optB88-vdW//rev-vdW-DF2 run on Co(CO)4 adsorbate on the CoSi(100) slab with mixed Co–Si termination and a pre-existing adlayer of 5.1 CH3 units per nm², supercell area of 1.17 nm² (remark: the same calculation in rev-vdW-DF2 missed its lab check on clean surfaces; a pose with a barely broken bond is lower; an adsorbed state may be short-lived; it may split as it lands) finished: surface binding energy of the adsorbate, E_b (negative if bound) = -2.46 eV
transition-state theory on RPBE run on a single W adatom on Al(111) with Ag in a quarter of its top layer (remark: not checked against measurements; the adatom is metastable, as it's lower once it enters or rearranges the surface; functionals disagree on its spin; the added element's arrangement is assumed; the prefactor is assumed, and may be tenfold off) finished: single-path rate of place exchange between adatom and surface atom at 25 °C = 1.5e+07 s⁻¹, single-path rate of place exchange between adatom and surface atom at 100 °C = 2.5e+08 s⁻¹, single-path rate of place exchange between adatom and surface atom at 250 °C = 6.8e+09 s⁻¹, single-path rate of place exchange between adatom and surface atom at 400 °C = 4.5e+10 s⁻¹
r2SCAN on r2SCAN+rVV10 geometries run on amorphous HfO2 surface at a coverage of 6.7 F atoms per nm², reacted XeF2 (split into Xe (with no bond to the surface) and 2 × F (on Hf)), surface coverage 0.84 nm⁻² (remark: one small patch, and a learned potential made the glass; the surface is metastable, as it has a lower form; other products may be lower) finished: adsorbate-induced vacuum level shift relative to the adsorbate-free surface = 0.32 eV
r2SCAN meta-GGA run on aluminum arsenide, Ru_i diffusion, path: the lowest for long-range travel, charge 0 (remark: not checked against measurements) finished: lowest principal value of the elastic dipole difference, saddle point minus orientation-averaged ground state (positive = expansive) = 2.0 eV, second-largest eigenvalue of the migration dipole tensor P_sad − ⟨P_gs⟩, ground state averaged over its orientations, positive sign for dilation = 4.4 eV, highest principal value of the activation elastic dipole tensor (saddle point minus orientation-averaged ground state, positive for expansion) = 5.5 eV
r2SCAN with HSE06 band edges run on Zn4SeS3 in P-43m, interstitial Mg, an ordered alloy, in the growth that favours it most, with chemical potentials relative to the elements of -1.39 eV for Mg (remark: a lower state may be missing; not checked against measurements) finished: defect formation energy of the +2 charge state for E_F at the valence band edge = -1.02 eV, defect formation energy of the +1 charge state for E_F at the valence band edge = 1.42 eV, defect formation energy of the -1 charge state for E_F at the valence band edge = 7.78 eV, defect formation energy of the -2 charge state for E_F at the valence band edge = 10.83 eV, defect formation energy E^f for a mid-gap Fermi level = 2.01 eV
HSE06 hybrid DFT run on near-interfacial N DB site (backed by one Al and two Ga) with fluorine added to it in the Al2O3/Al0.25Ga0.75N(0001) heterostructure, N-face Al0.25Ga0.75N(000-1)/Al2O3, interface no. 2, 1.3 Å on the Al0.25Ga0.75N side (remark: one site in one model; a lower structure may be missing; the passivant doesn't stay bonded at the defect; the defect moves or rebonds away from this site; this method missed its lab check) finished: E_t − E_v (0/-1), Al0.25Ga0.75N = 1.36 eV, E_t − E_v (-1/-2), Al0.25Ga0.75N = 2.04 eV
DD-RSH-CAM run on cubic ordered AlSb0.125As0.875 in F-43m, #216, Ca_Al center, ordered-alloy host, Wyckoff position 16e, coordinated by 4 As atoms (mean bond length 2.48 Å) finished: distance between Ca and its nearest neighbor As in the 0 charge state = 2.79 Å, calcium displacement from the lattice site in the 0 charge state = 0.21 Å, distance between Ca and its nearest neighbor As in the -1 charge state = 2.76 Å, calcium displacement from the lattice site in the -1 charge state = 0.03 Å
HSE06 hybrid DFT run on O-deficient site (V_O) with 2 F added, close to the a-HfO2/a-Al2O3 interface, z = 0.1 Å into amorphous Al2O3, with z = 0 at interface 1 (remark: one site in one model; the defect moves or rebonds away from this site; a lower structure may be missing; includes a wider rearrangement of the stack; its depth differs with its charge; not checked against measurements) finished: ΔE_pass relative to F2 molecules, E_F at mid-gap of a-HfO2 (negative = exothermic) = -7.22 eV, passivation energy by reaction with 2 HF molecules and release of H2, negative if exothermic, Fermi level at midgap of amorphous HfO2 = -1.41 eV
r2SCAN meta-GGA run on In-Ga-O in the amorphous phase (In:Ga at. ratio 3:1), In atom (bonded to 6 O; to 5 O without the defect; 2.72 Å from the defect) at interstitial H (charge +1; as a hydroxyl; nearest metals In at 2.7 Å, In at 2.7 Å, In at 2.8 Å, Ga at 3.1 Å and In at 3.5 Å) (remark: such values missed their lab check, which had only other elements; a learned potential made the glass) finished: ¹¹⁵In quadrupole coupling C_Q (eQV_zz/h) = 179 MHz, quadrupole asymmetry parameter η = 0.70
harmonic transition-state theory on rev-vdW-DF2 run on dissociation of adsorbed Cu(CF2C(O)CHC(CF3)O) into adsorbed Cu and adsorbed CF2C(O)CHC(CF3)O on the Al/Cu-terminated (001) surface of η2-CuAl, indexed with b < c < a (remark: this method missed its lab check on barriers; DFT didn't follow the whole path) finished: log10(k_1/s⁻¹), forward step, T = 200 °C = 6.9, log10(k_1/s⁻¹), forward step, T = 300 °C = 7.9, log10(k_1/s⁻¹), forward step, T = 400 °C = 8.6, log10 k_b (s⁻¹ per site, unit coverages) at 300 °C = 6.0
PBE0-D3(BJ)//ωB97X-D3(BJ) run on gas-phase loss of neutral bis(trimethylsilyl)amido from SiF3(hmds) on electron-impact ionization, giving SiF3⁺ and 2 e⁻, hmds: bis(trimethylsilyl)amido (remark: not checked against measurements) finished: thermochemical threshold E_th(0 K) = 14.41 eV
RPBE//rev-vdW-DF2 run on reaction HCOOH* → HCO* + OH* on Ru(0001) precovered with 1.3 cod per nm², 1.59 nm² cell, cod: 1,5-cyclooctadiene finished: E_TS − E_IS, with the adsorbed reactant as initial state = 0.47 eV, E_a,rev (from separately adsorbed products) = 0.55 eV
RPBE//r2SCAN+rVV10 run on palladium (100) surface, bare before adsorption, with 6.6 × 10¹⁴ Cl atoms/cm² adsorbed, removal of one surface atom as PdCl2(g), 1.21 nm² supercell (remark: not checked against measurements; an upper bound; its electronic state is in doubt; r2SCAN+rVV10's magnetism here may be an artefact) finished: E_rem, lowest value among the sites found, any ligands sourced from the surface = 1.84 eV
RPBE run on in-plane diffusion of S in the Σ = 7 (321)[-111] symmetric tilt grain boundary of Rh (fcc) (remark: the same calculation in r2SCAN missed its lab check) finished: segregation energy relative to the most stable site in bulk Rh (negative = favourable) = -1.41 eV
DD-r2SCAN + one-dimensional multiphonon theory with HSE06 coupling run on CuAu-I ordered In0.5Ga0.5As, Ag_Ga center, spin magnetic moments of 0 and 1 μB in charge states 0 and -1, respectively (remark: the spin is unsure; other routes probably dominate; depends on where the coupling is taken; such values missed their lab check badly, and real capture can be far faster) finished: σ_p(T = 300 K) for direct multiphonon capture of a hole at a defect of charge -1 = 2.2e-17 cm²
B3LYP-D4/C-PCM run on second transition state in the aqueous oxidation of the Si-H bond of Si(OH)3-H by H2O2 with NH3, 3 further explicit waters, etchant at 1 mol/L, its parts already together, multistep oxidation; at this point: H-O forms, Si-H breaks, O-O breaks and H transfer finished: interatomic distance r(Si-H) for the bond to the departing group = 1.608 Å, imaginary-mode frequency ν_i (magnitude) = 642 cm^-1
DD-RSH-CAM run on cubic cuprous oxide in Pn-3m, #224, C_Cu center (remark: this charge state isn't settled) finished: distance between C and its nearest neighbor O in the -1 charge state = 1.20 Å, carbon displacement from the lattice site in the -1 charge state = 0.51 Å
r2SCAN on HSE06 geometries run on aluminum nitride, (H_i–Y_Al) defect complex, charge 0, spin 1/2, about Cs symmetry, nucleus: Y with 1 H at 2.15 Å and 5 N at 2.16 to 2.90 Å, part of the defect, 2.15 Å from the atom with the most spin (remark: this charge is never the stable one; the isotropic part lacks core polarization) finished: ⁸⁹Y isotropic hyperfine coupling constant = 3.67 MHz, axial component b of the ⁸⁹Y hyperfine tensor (where A∥ = a + 2b) = -6.52 MHz
DFT (PBEsol) run on hydroxylated α-Al2O3(0001), with 15.3 bridging OH per nm², band of the bend of OH bonded to two Al (the 3rd highest in wavenumber of 7 such; one mode per cell) at the reacting site before the step O-H* + (O)2MoF4* → (O)3MoF3* + HF (earlier: MoF6 binds at O-H and loses F as HF, then the grafted group loses F as HF to another O-H), 1.4 nm² cell (remark: not checked against measurements; rough, from few k-points) finished: integrated IR absorption intensity per cell, summed over both in-plane polarisations = 120 km/mol
HSE06 hybrid DFT run on oxygen vacancy (V_O) in the vicinity of the SiO2/Ge(001) interface, 0.5 Å into the amorphous SiO2 from interface 1, total charge +1, reaction: Si-H-Ge → Si-Ge + H on a nearby anion (remark: one path at one site in one model; not checked against measurements) finished: barrier for the forward reaction = 1.71 eV
rev-vdW-DF2 run on β-Si3N4(0001) with 6.0 NH2 and 6.0 NH per nm², band of the N-H stretch of NH bonded to Hf and Si (one mode per cell) at the reacting site after the step N-H* + N-HfCl3* → (N)2HfCl2* + HCl (earlier: HfCl4 binds at N-H and loses Cl as HCl), 1.5 nm² cell (remark: the product may have lower forms) finished: d_avg of the bonds involved in the stretching mode = 1.030 Å
r2SCAN meta-GGA run on a-In–Ga–Zn–O with cation ratio In:Ga:Zn = 1:3:6, In atom (bonded to 5 O; 3.32 Å from the defect) at an O vacancy holding one H (charge +1; as H on metal; the missing O was bonded to 3 In and 1 Zn; nearest metals In at 2.2 Å, In at 2.5 Å, Zn at 2.5 Å, In at 2.5 Å and In at 3.0 Å) (remark: such values missed their lab check, which had only other elements; a learned potential made the glass) finished: ¹¹⁵In quadrupole coupling C_Q (eQV_zz/h) = -141 MHz, quadrupole asymmetry parameter η = 0.13
LC-ωPBE-D3(BJ)/SMD//B3LYP-D4 run on splitting of Ge(OH)3-OSiH3 (model cluster for the oxide of SiGe) at its Ge–O bond with OH⁻ as the etchant in aqueous medium, 1 additional explicit water molecule(s), etchant 1 mol/L, associative pathway (remark: this method missed its lab check; with so few waters the separated reactants lie too high, so the etchant seems too reactive) finished: G(reactant complex) − G(separated reactants) at 25 °C = -22.6 kJ mol⁻¹, Gibbs energy change at 25 °C on going from the separated reactants to transition state 1 (Ge-O formation accompanied by 2 H transfers) = 8.2 kJ mol⁻¹, Gibbs free energy of the intermediate (adduct) relative to the separated reactants at 25 °C = -47.0 kJ mol⁻¹, free energy of the second transition state (Ge–O bond breaking) relative to the isolated reactants at 25 °C = -14.6 kJ mol⁻¹, G_rel of the product complex (25 °C, reference: infinitely separated reactants) = -30.3 kJ mol⁻¹
HSE06 hybrid DFT run on gallium nitride, (Li_Ga–B_Ga) defect complex, charge -1, spin 1/2, about C1 symmetry, nucleus: B with 4 N at 1.61 to 1.66 Å, part of the defect, 1.61 Å from the atom with the most spin finished: ¹¹B quadrupolar coupling constant C_Q = 0.23 MHz, η = 0.84, integrated spin magnetization in the atom's Voronoi volume = -0.012 electrons, s-orbital spin population in the atom's PAW sphere = -0.005 electrons, p-orbital spin population in the atom's PAW sphere = -0.015 electrons
HSE06 hybrid DFT run on monoclinic IGZO in P2/m, #10, (V_Zn–N_O) defect complex, with an ordered cation distribution, O site with local environment 2 Ga + 2 Zn, mean neighbour distance 1.99 Å, net spin moment 1 μB when the charge is +2 and 2 μB when it is +1, in a metastable geometry when it is +2 (remark: the same atoms are lower as another defect; the carrier changes its orbital on the way; such barriers missed their lab check, and real ones can be far lower) finished: E_b,n (classical, CC diagram, q = +2 before capture) = 0.00 eV, E_b (Marcus), electron capture, q = +2 = 0.00 eV, hole capture barrier from Marcus theory (initial charge state +1) = 0.02 eV
r2SCAN + T-matrix and Boltzmann transport run on 4H-silicon carbide, Ta_C center, polytype 4H, C k-site, q = +2, 1 unpaired e⁻, Ta relaxed off-site, carrier scattering excluded, N_def = 1E20/cm³, directional avg. (remark: this method missed its lab check on dopants that give free carriers; the defect's scattering is probably a little low; leaves out scattering by the defect's spin or reorientation) finished: reduction in lattice thermal conductivity at 300 K = 78 %, 300 K thermal resistivity rise due to defects = 8.3 m K/kW
RPBE on r2SCAN geometries run on hexagonal tungsten carbide in P-6m2, #187, Zn diffusion via vacancies, C sublattice, paired with V_C, rich limits at the elemental references or the onset of spontaneous vacancy formation, other compounds not considered (remark: the same calculation in r2SCAN missed its lab check; diffusion in real samples may be far faster) finished: W-rich activation energy for diffusion via equilibrium vacancies = 4.35 eV, C-rich activation energy for diffusion via equilibrium vacancies = 4.75 eV
r2SCAN+rVV10 on r2SCAN geometries run on α-cristobalite SiO2(101) with 4.9 × 10¹⁴ F atoms/cm², one impact of a neutral 25 eV Ar atom, impinging along the normal, aimed 0.1 Å from the highest Si, with the line 0.72 Å from an F atom 1.3 Å over the top and 0.10 Å from an Si atom 0.1 Å under the top, surface at 0 K (remark: not checked against measurements; one trajectory, not a mean) finished: energy of the relaxed post-impact slab and all outgoing species at rest, relative to the initial slab plus the isolated projectile = 3.91 eV
r2SCAN with HSE06 band edges run on monoclinic Al7BN8 in Cm, #8, W_i center, atomically ordered alloy (remark: a lower state may be missing) finished: zero-phonon energy for electron capture at a centre of charge +1 = 2.69 eV, reorganization energy for electron capture by the q = +1 defect = 0.75 eV, average phonon energy ⟨ħω⟩ for electron trapping at a defect of charge +1 = 100 meV, Huang–Rhys factor S (lower bound, electron capture, q = +1) = 7.5, classical CC-diagram barrier to nonradiative electron trapping by a defect of charge +1 = 1.26 eV, emission FWHM at 300 K for electron capture in charge state +1 = 0.66 eV
binary-encounter-Bethe (BEB) theory on G0W0 levels//ωB97X-D3(BJ) run on gaseous AlMe2(NiPr2), name: (diisopropylamido)dimethylaluminium (remark: not checked against measurements) finished: electron ionization (EI) cross-section peak energy = 70 eV
r2SCAN + T-matrix and Boltzmann transport run on cubic diamond (carbon), I_C center, defect charge +2, spin moment 1 μ_B, 1×10²⁰ defects per cm³, phonon-electron scattering not included (remark: this method missed its lab check on dopants that give free carriers; leaves out scattering by the defect's spin or reorientation) finished: κ_ph at T = 200 K = 430 W/m·K, κ_ph at T = 400 K = 316 W/m·K, κ_ph at T = 600 K = 308 W/m·K
harmonic transition-state theory on rev-vdW-DF2 run on surface reaction SiH2Cl2* → SiHCl2* + H* on silicon-terminated CoSi2(111) precovered with 3.6 CO/nm², supercell area of 1.12 nm² (remark: this method missed its lab check on clean surfaces' barriers) finished: log10(k_1/s⁻¹), forward step, T = 200 °C = 4.0, log10(k_1/s⁻¹), forward step, T = 300 °C = 5.4, log10(k_1/s⁻¹), forward step, T = 400 °C = 6.4, log10 k_b (s⁻¹ per site, unit coverages) at 300 °C = 2.5, log10 of the reactive sticking probability at 300 °C, assuming no blocking by the layer = -6.7